First-principles data

Sr₃NiAg (C2/m, no. 12) by DFT (PBEsol) => heat of formation -0.09 eV atom⁻¹
HgZn₂O₃ (Fdd2, no. 43) by DFT-LDA (remark: doubtful: it includes the strain energy of another functional's geometry) => heat of formation -1.30 eV atom⁻¹
NaAg₂Tl₃S₆ (C2/m, no. 12) by HSE06 hybrid DFT => heat of formation -0.26 eV atom⁻¹
NiAuIn₂ (P3̄m1, no. 164) by r2SCAN meta-GGA => heat of formation -0.22 eV atom⁻¹
MnFe₇Pt₃Ni₃ (P4mm, no. 99) by r2SCAN meta-GGA => heat of formation -0.15 eV atom⁻¹
CuMn2Sn2 (Pmma) by r2SCAN meta-GGA => heat of formation 0.00 eV atom⁻¹
Nb₃Si₂ (P4/mbm, no. 127) by r2SCAN+SOC (remark: doubtful: it includes the strain energy of another functional's geometry) => heat of formation -0.71 eV atom⁻¹
ZnCd₇SeTe₇ (Pmm2, no. 25) by r2SCAN meta-GGA => heat of formation -0.57 eV atom⁻¹
MoPt3 (P63/mmc) by TM => heat of formation -0.24 eV atom⁻¹
MgCd₄S₅ (I4̄m2, no. 119) by mBEEF (remark: doubtful: it includes the strain energy of another functional's geometry) => heat of formation -0.93 eV atom⁻¹
YScCu (P4/nmm, no. 129) by DFT-LDA (remark: doubtful: it includes the strain energy of another functional's geometry) => heat of formation -0.15 eV atom⁻¹
Ba₂SrCaO₄ (P4/mmm, no. 123) by rSCAN => heat of formation -2.83 eV atom⁻¹
YPtAl (Pnma, no. 62) by vdW-DF2 (remark: doubtful: it includes the strain energy of another functional's geometry) => heat of formation -1.17 eV atom⁻¹
Pt₂CoPdNi₁₂ (Fmm2, no. 42) by DFT (PBEsol) => heat of formation 0.00 eV atom⁻¹
Cd₃Hg₂S₂Te₃ (R3m, no. 160) by PET-OMat-S (machine-learned potential) => heat of formation -0.34 eV atom⁻¹
Mg₂RuGa (P6₃/mmc, no. 194) by r2SCAN+SOC (remark: doubtful: it includes the strain energy of another functional's geometry) => heat of formation -0.21 eV atom⁻¹
Cd₄Ge₄As₇P (R3m, no. 160) by DFT (PBEsol) => heat of formation 0.04 eV atom⁻¹
TiNi₄P₂ (P4₂/mnm, no. 136) by r2SCAN meta-GGA => heat of formation -0.73 eV atom⁻¹
KInI₃ (R3, no. 146) by r2SCAN meta-GGA => heat of formation -1.16 eV atom⁻¹
Ti₂ZrMoTe₈ (P2/m, no. 10) by HSE06 hybrid DFT (remark: not the ground state; doubtful: it includes the strain energy of another functional's geometry) => heat of formation -0.71 eV atom⁻¹
CoCl3 (R-3) by DFT-LDA (remark: doubtful: it includes the strain energy of another functional's geometry) => heat of formation -0.88 eV atom⁻¹
WPdAu₃ (Cm, no. 8) by r2SCAN meta-GGA => heat of formation 0.26 eV atom⁻¹
HfV₂SnS₈ (Pm, no. 6) by r2SCAN meta-GGA (remark: doubtful: it includes the strain energy of another functional's geometry) => heat of formation -1.04 eV atom⁻¹
Ba2MgB2S6 (C2/m) by HSE06 hybrid DFT => heat of formation -1.39 eV atom⁻¹